{"compound": "NiO2", "space_group": "No. 186", "method": "LDA", "elastic constant C33 [GPa]": 62.23, "elastic constant C44 [GPa]": 16.83, "Poisson's ratio (Hill average)": 0.261}
{"compound": "PdAu5Cu4", "space_group": "Cmmm", "method": "WC", "formation energy [eV/atom]": -0.07}
{"compound": "NaAc2FeO6", "space_group": "No. 225", "method": "r²SCAN", "remark": "not the ground state", "lattice constant a [Å]": 7.942, "density [g/cm³]": 8.338, "mean distance to the nearest neighbour [Å]": 2.059}
{"compound": "PtAgF6", "space_group": "No. 148", "method": "PET-MAD-S 1.6 (machine-learned potential)", "bulk modulus [GPa]": 33}
{"compound": "Ti4RuAu", "space_group": "No. 123", "method": "vdW-DF-cx", "calculated band gap [eV]": 0.00}
{"compound": "Pb3CdSe4", "space_group": "No. 139", "system": "external pressure of 2 GPa", "method": "HSE06", "volume [Å³/atom]": 26.9}
{"compound": "MgK2SnS4", "space_group": "No. 111", "method": "OFR2", "mean electron effective mass [m_e]": 0.35}
{"compound": "Ir3Co4Ru", "space_group": "Cm", "method": "PBEsol", "calculated band gap [eV]": 0.00}
{"compound": "MgNi8", "space_group": "No. 139", "method": "r²SCAN", "density of states within about 0.2 eV of the Fermi level [states/eV per atom]": 1.067, "spin polarisation near the Fermi level [%]": -69.86, "largest spin moment on one atom [μB]": 0.628}
{"compound": "Ca2Ga2O5", "space_group": "Ima2", "system": "+2.4% uniaxial strain along [010]", "method": "HSE06+BSE", "reflectance at 589 nm [%]": 10.18, "refractive index at 589 nm": 1.937}
{"compound": "Pt2Ag3", "space_group": "R-3m", "method": "SevenNet-l3i5 (machine-learned potential)", "shear modulus (Hill average) [GPa]": 38.88, "Young's modulus (Hill average) [GPa]": 107.0, "elastic constant C11 [GPa]": 244.5, "elastic constant C12 [GPa]": 125.8, "elastic constant C13 [GPa]": 90.56, "elastic constant C33 [GPa]": 199.6}
{"compound": "MoMnIrGe", "space_group": "No. 216", "system": "+2% axial strain in the [001] direction", "method": "PBEsol", "remark": "doubtful", "density [g/cm³]": 12.56, "mean distance to the nearest neighbour [Å]": 2.614, "shortest distance from Ir to its first shell of neighbours [Å]": 2.614, "longest distance from Ir to its first shell of neighbours [Å]": 2.614, "mean transverse strain [%]": -0.712}
{"compound": "IrAgCoCu", "space_group": "No. 156", "system": "constrained to the IrRhCoCu lattice", "method": "r²SCAN", "mean distance to the nearest neighbour [Å]": 2.567, "mean distance from the Ag site to its 12 nearest neighbours [Å]": 2.664}
{"compound": "C10H6P4O4", "space_group": "No. 69", "method": "HISS", "mean electron effective mass [m_e]": 0.20}
{"compound": "NbZr3Se6Te2", "space_group": "No. 156", "method": "rev-vdW-DF2", "volume [Å³/atom]": 25.5}
{"compound": "Fe2CoMn3Ni2", "space_group": "No. 160", "method": "PBEsol", "remark": "doubtful", "lattice constant a [Å]": 2.436, "lattice constant c [Å]": 48.01, "density [g/cm³]": 9.145, "mean distance to the nearest neighbour [Å]": 2.415}
{"compound": "Ag2MgI4", "space_group": "No. 65", "method": "HSE06", "calculated band gap [eV]": 1.83}
{"compound": "ordered PbS0.25Se0.5Te0.25", "space_group": "No. 22", "system": "+3% biaxial (110) strain at constant perpendicular cell length", "method": "MS1", "calculated smallest direct gap [eV]": 0.447}
{"compound": "V2FeC2", "space_group": "No. 36", "method": "MS-B86bl", "remark": "doubtful: it includes the strain energy of another functional's geometry", "formation energy [eV/atom]": -0.23}
{"compound": "Y3Co2Pb3", "space_group": "No. 12", "method": "HSE06", "remark": "doubtful: it includes the strain energy of another functional's geometry", "formation energy [eV/atom]": -0.24}
{"compound": "PbCd4S3Te2", "space_group": "No. 139", "method": "WC", "remark": "doubtful: it includes the strain energy of another functional's geometry", "formation energy [eV/atom]": -0.43}
{"compound": "ordered Ba2Sr0.5Ca0.5NBi", "space_group": "No. 65", "method": "AM05", "formation energy [eV/atom]": -0.97}
{"compound": "Rb2PdH6", "space_group": "No. 225", "system": "(001)-plane biaxial strain: -0.5%", "method": "MGGAC", "remark": "doubtful", "hole mass (harmonic mean over directions) [m_e]": 4.190}
{"compound": "Pd8Mn", "space_group": "I4/mmm", "system": "spins alternating (110) planes", "method": "PBEsol", "net magnetic moment [μB/atom]": 0.00}
{"compound": "KRuO3", "space_group": "No. 14", "system": "+1% biaxial (001) strain at constant perpendicular cell length", "method": "r²SCAN", "mean in-plane stress, positive in tension [GPa]": 0.602}
{"compound": "Cs4CrTe4", "space_group": "I-42m", "method": "PBEsol", "net magnetic moment [μB/atom]": 0.22}
{"compound": "TiZr2S5Se", "space_group": "No. 8", "method": "vdW-DF-C09", "calculated band gap [eV]": 0.38}
{"compound": "Zn2GaMg", "space_group": "No. 51", "method": "HSE06", "density of states within about 0.2 eV of the Fermi level [states/eV per atom]": 0.268}
{"compound": "SrPdAuAsSb", "space_group": "No. 129", "method": "HSE06", "calculated band gap [eV]": 0.00}
{"compound": "Cd3SiO", "space_group": "No. 74", "method": "r²SCAN", "density [g/cm³]": 6.715, "mean distance to the nearest neighbour [Å]": 2.432, "lattice constant a [Å]": 6.161, "lattice constant b [Å]": 9.198, "lattice constant c [Å]": 6.656, "mean distance from the Cd site to its 2 nearest neighbours [Å]": 2.397}
{"compound": "TiCoNi2Al4", "space_group": "P4/mmm", "method": "r²SCAN", "density of states within about 0.2 eV of the Fermi level [states/eV per atom]": 0.493}
{"compound": "Sn4PbSe5", "space_group": "No. 87", "system": "+2.4% axial strain in the [100] direction", "method": "SG4", "volume [Å³/atom]": 26.9}